{"formula": "(0001)-oriented hcp Cd surface", "sg": "P6₃/mmc, #194", "case": "13.2 Å film", "xc": "SevenNet-0 (machine-learned potential)", "specific surface energy [J/m²]": 0.3, "observed": "Cd (phase not stated): mean surface energy 0.67 J/m² (573 K)"}
{"formula": "(112̄0)-oriented trigonal PbSiGe₂ surface", "sg": "P3m1, #156", "case": "6.3 Å film", "xc": "PET-OMat-S (machine-learned potential)", "specific surface energy [J/m²]": 0.5}
{"formula": "(100)-oriented monoclinic Al₆Ga surface", "sg": "C2/m, #12", "case": "4.7 Å film", "xc": "DFT-LDA", "specific surface energy [J/m²]": 1.0}
{"formula": "(010)-oriented orthorhombic CaLiN surface", "sg": "Pnma, #62", "case": "7.3 Å film", "xc": "r²SCAN", "specific surface energy [J/m²]": 1.1}
{"formula": "(101̄0)-oriented hexagonal ZnSe surface", "case": "10.5 Å film", "xc": "GGA-PBE", "specific surface energy [J/m²]": 0.3, "observed": "ZnSe (F-43m): surface energy 0.6 J/m² ((110) face, fracture energy, fracture experiments)"}
{"formula": "Hg", "sg": "P6/mmm", "case": "(11-20) surface, 11.2 Å film", "xc": "PET-OMat-S (machine-learned potential)", "specific surface energy [J/m²]": 0.1}
{"formula": "(001)-oriented β-SnF₂ surface", "sg": "P2₁2₁2₁, #19", "case": "8.2 Å film", "xc": "GGA-PBEsol", "specific surface energy [J/m²]": 0.1}
{"formula": "(112̄0)-oriented rhombohedral GaInO₃ surface", "sg": "R3c, #161", "case": "5.3 Å film", "xc": "GGA-PBE", "remark": "doubtful: it includes the strain energy of another functional's geometry", "specific surface energy [J/m²]": 1.0}
{"formula": "Ga3AlSb4", "sg": "P3m1", "case": "(11-20) surface, 4.3 Å film", "xc": "PET-OMAD-S (machine-learned potential)", "specific surface energy [J/m²]": 0.5}
{"formula": "(001)-oriented B1 ZnO surface", "case": "6.4 Å film", "xc": "PBE+D3(BJ)", "specific surface energy [J/m²]": 1.0}
{"formula": "(100)-oriented tetragonal Bi₂Pt surface", "sg": "I4/mmm, #139", "case": "8.5 Å film", "xc": "GGA-PBEsol", "specific surface energy [J/m²]": 0.7}
{"formula": "(111)-oriented cubic FeSi₂ surface", "sg": "Fm3̄m, #225", "case": "9.3 Å film", "xc": "GGA-PBE", "specific surface energy [J/m²]": 1.3}